{"formula": "fluorinated ZnO(10-10) (wurtzite) with F at 11.9 per nm²", "case": "surface Zn atom (bonded to 2 O and 3 F; 2.5 Å below the adsorbate-free surface's top heavy atom) beside reacted InMe3 (split into C2H6In (on F and O) and CH3 (on Zn)), coverage 0.75 × 10¹⁴ cm⁻²", "xc": "r²SCAN on r²SCAN+rVV10 geometries", "remark": "the surface is metastable, as it has a lower form; other products may be lower", "net Bader charge of the zinc atom in the ground state [e]": 1.40, "Q_Bader of Zn (final state, incl. core-hole charge) [e]": 1.99}